{"formula": "Cs2 F4 Sr1", "sg": "I4/mmm", "case": "biaxially strained by +1% in the (001) plane, cell otherwise fixed", "xc": "DFT-PBEsol", "energy difference ΔE with respect to the unstrained lattice [meV/atom]": 1.154, "direction-averaged in-plane stress σ_ip (positive for tension) [GPa]": 0.766}
{"formula": "wurtzite BeO", "sg": "P63mc", "case": "+2% uniaxial strain along [1-100]", "xc": "DFT-PBEsol", "energy difference ΔE with respect to the unstrained lattice [meV/atom]": 3.289, "uniaxial tensile stress (negative in compression) [GPa]": 7.653}
{"formula": "Cu2 Ga2 S1 Te3", "sg": "C2", "case": "(001)-plane biaxial strain: -1%", "xc": "DFT-PBEsol", "energy difference ΔE with respect to the unstrained lattice [meV/atom]": 1.496, "direction-averaged in-plane stress σ_ip (positive for tension) [GPa]": -0.990}
{"formula": "ordered MgSe0.25Te0.75", "sg": "R3m", "case": "(0001)-plane biaxial strain: -1.6%", "xc": "MACE-MPA-0 (machine-learned potential)", "energy difference ΔE with respect to the unstrained lattice [meV/atom]": 3.863, "direction-averaged in-plane stress σ_ip (positive for tension) [GPa]": -1.228}
{"formula": "As1 Bi1 Lu2 O8", "sg": "C2", "case": "(001)-plane biaxial strain: -1.2%", "xc": "r2SCAN+rVV10", "energy difference ΔE with respect to the unstrained lattice [meV/atom]": 2.836, "direction-averaged in-plane stress σ_ip (positive for tension) [GPa]": -3.250}
{"formula": "As2 Na1 O7 Y1", "sg": "C2", "case": "[100] axis strained by +2%, remaining dimensions unchanged", "xc": "DFT-r2SCAN", "energy difference ΔE with respect to the unstrained lattice [meV/atom]": 2.136, "uniaxial tensile stress (negative in compression) [GPa]": 2.350}
{"formula": "Ag1 La1 Mo2 O8", "sg": "I-4", "case": "(001)-plane biaxial strain: +3%", "xc": "DFT-PBEsol", "energy difference ΔE with respect to the unstrained lattice [meV/atom]": 9.333, "direction-averaged in-plane stress σ_ip (positive for tension) [GPa]": 3.421}
{"formula": "CsRbLi2Zn2O4", "sg": "C222", "case": "-1% uniaxial strain along [001]", "xc": "MACE-MPA-0 (machine-learned potential)", "energy difference ΔE with respect to the unstrained lattice [meV/atom]": 0.449, "uniaxial tensile stress (negative in compression) [GPa]": -0.935}
{"formula": "CaWO4", "sg": "P2/c", "case": "+1.6% biaxial strain in the (100) plane, other dimensions held", "xc": "DFT-PBEsol", "energy difference ΔE with respect to the unstrained lattice [meV/atom]": 4.442, "direction-averaged in-plane stress σ_ip (positive for tension) [GPa]": 3.391}
{"formula": "Cd1 F6 Mg1 Rb2", "sg": "Fm-3m", "case": "(001)-plane biaxial strain: +0.75%", "xc": "DFT-PBEsol", "energy difference ΔE with respect to the unstrained lattice [meV/atom]": 0.700, "direction-averaged in-plane stress σ_ip (positive for tension) [GPa]": 0.975}
{"formula": "In1 S1 Sb1 Se2", "sg": "P3m1", "case": "shear strain of +4.5% between the [11-20] and [1-100] directions", "xc": "DFT (LDA)", "energy difference ΔE with respect to the unstrained lattice [meV/atom]": 4.262, "shear stress σ_s [GPa]": 1.212}
{"formula": "h-BN", "sg": "P63/mmc", "case": "(0001)-plane biaxial strain: -1.2%", "xc": "rev-vdW-DF2", "energy difference ΔE with respect to the unstrained lattice [meV/atom]": 9.032, "direction-averaged in-plane stress σ_ip (positive for tension) [GPa]": -13.66}
{"formula": "Ba3 O1 S2", "sg": "P-3m1", "case": "+2.4% axial strain in the [1-100] direction", "xc": "DFT-r2SCAN", "energy difference ΔE with respect to the unstrained lattice [meV/atom]": 2.225, "uniaxial tensile stress (negative in compression) [GPa]": 1.017}
{"formula": "alpha-Bi2Se3", "case": "-3% axial strain in the [0001] direction", "xc": "rVV10", "energy difference ΔE with respect to the unstrained lattice [meV/atom]": 3.034, "uniaxial tensile stress (negative in compression) [GPa]": -1.087}
{"formula": "Sn3TeSe5", "sg": "R3", "case": "+0.75% biaxial strain in the (0001) plane", "xc": "r2SCAN+rVV10", "energy difference ΔE with respect to the unstrained lattice [meV/atom]": 1.137, "direction-averaged in-plane stress σ_ip (positive for tension) [GPa]": 0.868}
{"formula": "cinnabar (HgS)", "sg": "P3221", "case": "shear strain of +2.25% between the [0001] and [1-100] directions", "xc": "rVV10", "energy difference ΔE with respect to the unstrained lattice [meV/atom]": 0.716, "shear stress σ_s [GPa]": 0.409}
{"formula": "As1 In3 S3", "sg": "Cm", "case": "+4.5% axial strain in the [001] direction", "xc": "DFT-PBEsol", "energy difference ΔE with respect to the unstrained lattice [meV/atom]": 7.596, "uniaxial tensile stress (negative in compression) [GPa]": 1.965}
{"formula": "C4 Ge1 Pb2 Si2 Sn1", "sg": "P1", "case": "-1% axial strain in the [001] direction", "xc": "OFR2", "energy difference ΔE with respect to the unstrained lattice [meV/atom]": 1.149, "uniaxial tensile stress (negative in compression) [GPa]": -2.065}
{"formula": "O6 Sb1 Te1 Tl1", "sg": "P312", "case": "(0001)-plane biaxial strain: -2%", "xc": "DFT-r2SCAN", "energy difference ΔE with respect to the unstrained lattice [meV/atom]": 10.46, "direction-averaged in-plane stress σ_ip (positive for tension) [GPa]": -5.087}
{"formula": "As2 Ga1 In4 P3", "sg": "R3m", "case": "-1.5% axial strain in the [11-20] direction", "xc": "MACE-MPA-0 (machine-learned potential)", "energy difference ΔE with respect to the unstrained lattice [meV/atom]": 1.338, "uniaxial tensile stress (negative in compression) [GPa]": -1.072}
{"formula": "Fr1 Se2 Y1", "sg": "R-3m", "case": "+1.6% axial strain in the [11-20] direction", "xc": "mBEEF", "energy difference ΔE with respect to the unstrained lattice [meV/atom]": 1.289, "uniaxial tensile stress (negative in compression) [GPa]": 0.863}
{"formula": "ordered Ge0.25Si0.75", "sg": "P-6m2", "case": "biaxially strained by -3% in the (0001) plane, cell otherwise fixed", "xc": "PET-MAD-S 1.6 (machine-learned potential)", "energy difference ΔE with respect to the unstrained lattice [meV/atom]": 26.86, "direction-averaged in-plane stress σ_ip (positive for tension) [GPa]": -7.399}
{"formula": "ordered Cs0.5Rb0.5Te", "sg": "Pmc21", "case": "(001)-plane biaxial strain: -1%", "xc": "DFT-PBEsol", "energy difference ΔE with respect to the unstrained lattice [meV/atom]": 0.595, "direction-averaged in-plane stress σ_ip (positive for tension) [GPa]": -0.238}
{"formula": "Ca1 Ge1 Hf1 O5", "sg": "C2/c", "case": "(001)-plane biaxial strain: +3%", "xc": "MACE-MPA-0 (machine-learned potential)", "energy difference ΔE with respect to the unstrained lattice [meV/atom]": 14.30, "direction-averaged in-plane stress σ_ip (positive for tension) [GPa]": 5.338}